Simulation summary

NbW (Cmme) | DFT-HSE06 | electronic density of states near the Fermi level (within about 0.2 eV): 0.573 states/eV per atom | mean Fermi speed: 6.464 10⁵ m/s
NbPdCu4 (F-43m) | DFT-PBEsol | electronic density of states near the Fermi level (within about 0.2 eV): 0.643 states/eV per atom | modulus of rigidity (Hill average): 88.44 GPa | Hill-averaged Young's modulus: 230.7 GPa | c<sub>11</sub>: 309.1 GPa | c<sub>12</sub>: 139.8 GPa | c<sub>44</sub>: 91.07 GPa
V<sub>2</sub>MnFeRu<sub>4</sub> (I4/mmm) | DFT-PBEsol | electronic density of states near the Fermi level (within about 0.2 eV): 0.987 states/eV per atom | spin polarization near the Fermi level: -24.66 % | modulus of rigidity (Hill average): 104.2 GPa | Hill-averaged Young's modulus: 275.3 GPa | c<sub>11</sub>: 349.1 GPa | c<sub>12</sub>: 181.9 GPa
CaGe (Cmcm) | DFT-HSE06 | electronic density of states near the Fermi level (within about 0.2 eV): 0.297 states/eV per atom | mean Fermi speed: 4.170 10⁵ m/s